Calculated properties

The neutral V_{O} defect (site 5 of 6) in ordered Mg₀.₅Zn₀.₅O (P3m1) (supercell size: 36 atoms, reference: pure elements) was studied in DFT (PBEsol), where its formation energy E_f equals 5.42 eV.

The C_{N} defect (next to 2 Mg and 3 Ti) in MgTiN₂ (Pnma) (substituted fraction x = 1/16) was studied in r2SCAN meta-GGA, where its cell parameter a equals 6.086 Å, its b lattice parameter equals 4.257 Å, its lattice parameter c equals 7.120 Å, its average distance from the dopant site to its 5 nearest neighbors equals 2.109 Å and its lattice volume change on a per-atom basis equals 0.778 %.

Within DFT (PBEsol), ordered AlAs₀.₅P₀.₅ (Pmc2₁) is found to have a theoretical density of 3.066 g cm⁻³, a mean nearest-neighbor separation of 2.391 Å, an average distance between As and its 4 nearest neighbours of 2.450 Å and an average distance between P and its 4 nearest neighbours of 2.378 Å.

Within DFT (PBE), the Sb_{Ga} defect in wurtzite GaN (1-in-18 doping, with +0.75% equibiaxial strain parallel to (0001)) is found to have a cell parameter a of 3.243 Å, a lattice parameter c of 5.330 Å, an average distance from the dopant site to its 4 nearest neighbors of 2.239 Å and a lattice volume change on a per-atom basis of 2.006 %.

Within DFT (PBEsol), Ga₄ScAl₃P₈ (Fmm2) is found to have an average distance between Sc and its 4 nearest neighbours of 2.515 Å.

SnSi₃S₄Se₄ (P1) was studied in DFT (PBEsol), where its mixing energy relative to SiSSe and SnSSe in the P1 structure equals -5.376 meV atom⁻¹.

The Sn_{Si} defect (next to 4 Co) in Co₂NiSi₆ (C2/m) (substituted fraction x = 1/24) was studied in DFT (PBEsol), where its cell parameter a equals 5.369 Å, its b lattice parameter equals 5.366 Å, its lattice parameter c equals 8.472 Å, its average distance from the dopant site to its 4 nearest neighbors equals 2.442 Å and its lattice volume change on a per-atom basis equals 2.216 %.

IrCoCdSi (P4mm) was studied in DFT-LDA, where its volume equals 13.2 Å³/atom.

Within DFT (PBEsol), InPtZn (Imma) is found to have a cell parameter a of 5.083 Å, a b lattice parameter of 5.465 Å, a lattice parameter c of 7.248 Å, a theoretical density of 12.38 g cm⁻³, a mean nearest-neighbor separation of 2.720 Å and an average distance between In and its 16 nearest neighbours of 3.098 Å.

An ultrathin sheet of Sb₂Te₃ (Pnma) (1 monolayer) was studied in PBE+D3(BJ), where its mean nearest-neighbor separation equals 2.920 Å, its thickness d from the bottommost to the topmost atom equals 6.589 Å, its cell parameter a equals 4.238 Å and its b lattice parameter equals 10.35 Å.

The (010) surface of Hf4CN (Cmmm) (7.6 Å film) was studied in DFT-LDA, where its density of states N(E) averaged over approximately E_F ± 0.2 eV equals 0.874 states/eV per atom.

Within DFT (PBEsol), LiLaAg₂ (P4/mmm) (remark: doubtful: the cell and its end members may not have kept one structure) is found to have a mixing energy relative to LiAg and LaAg in the Pm3̄m structure of 110.5 meV atom⁻¹.

Lu₂ScTaO₇ (Ama2) was studied in DFT (PBEsol), where its theoretical density equals 8.527 g cm⁻³, its mean nearest-neighbor separation equals 2.039 Å, its cell parameter a equals 7.275 Å, its b lattice parameter equals 10.16 Å, its lattice parameter c equals 7.251 Å and its average distance between Lu and its 6 nearest neighbours equals 2.279 Å.

Within PBE+D3(BJ), the (112̄0) LiAlS₂ surface (R3m) (thickness t = 7.6 Å) is found to have an electron affinity of 3.67 eV.

Within DFT (PBE), Pb3Ge8Si3 (Cm) is found to have a density of states N(E) averaged over approximately E_F ± 0.4 eV of 0.137 states/eV per atom.

the (100) ordered PbS₀.₅Se₀.₅ surface (P4/nmm) (thickness t = 6.4 Å) was studied in DFT (PBEsol), where its ionization energy equals 4.52 eV.